First-principles data

LiLa3SnS7 (P63) by r2SCAN meta-GGA → C11 101 GPa, C12 34.6 GPa, C13 47.9 GPa, C33 57.9 GPa, C44 36.8 GPa
MgHgSnS4 (Imma) by HSE06 hybrid DFT → theoretical band gap 1.40 eV
RaNiOsO6 (P312) by r2SCAN+U → effective mass of electrons 1.20 m_e
CuSeO₄·H₂O (P1̄) by r2SCAN+U → spontaneous magnetization 0.12 T
Sc₂SnSe₄ (Fd3̄m) by r2SCAN+rVV10 → theoretical Eg^dir (with SOC) 0.89 eV
Fr₂CuCrS₄ (Fddd) by r2SCAN+rVV10 → NN Cr–S separation 2.15 angstrom, NN Cu–S separation 2.27 angstrom, NN Fr–S separation 3.52 angstrom
Ni₂PdPt₂ (C2/m) by r2SCAN meta-GGA → volume per atom 13.6 Å^3/atom
NaCuAsO₄ (P2₁/c) by r2SCAN meta-GGA → C46 3.0 GPa
Ba₂RuPtP (P4/nmm) by r2SCAN+rVV10 → ΔHf -0.85 eV atom⁻¹
CuH₈C₁₀O₄F₆ (P1̄) by r2SCAN+rVV10 shifted to the HSE06 gap → lowest photon energy with direct absorption coefficient α_dir ≥ 1 μm⁻¹ 4.78 eV, theoretical optical absorption onset relative to Eg 0.92 eV, lowest photon energy with direct absorption coefficient α_dir ≥ 10 μm⁻¹ 4.81 eV, α_dir(589 nm) 0.00 per μm, ideal solar conversion efficiency of a 0.5 micron thick PV cell without phonon-assisted absorption 0.0 %
C₁₄H₁₄Sn (P1̄) by r2SCAN+rVV10 → NN C–H separation 1.08 angstrom, shortest C–C bond length 1.37 angstrom, NN Sn–C separation 2.15 angstrom
Zr₄Ni₂H₉ (P1̄) by r2SCAN meta-GGA → ε2 at 3 eV excluding the intraband (Drude) term 11, ε2 at 5 eV excluding the intraband (Drude) term 7.6
RbRu(HF₂)F₄ (P1) by r2SCAN meta-GGA → volume per atom 15.3 Å^3/atom
Mg3AuAl3Si2 (P-62m) by r2SCAN meta-GGA → worst-axis ρ0λ 26.6 ×10⁻¹⁶ Ω m²
Hf4FeCu (P4/mmm) by r2SCAN meta-GGA → electronic density of states N(EF) with SO coupling 0.71 per eV per atom, E_coh with spin-orbit coupling 5.51 eV atom⁻¹
SrRhZn₃ (P4/nmm) by r2SCAN meta-GGA → volume per atom 20.6 Å^3/atom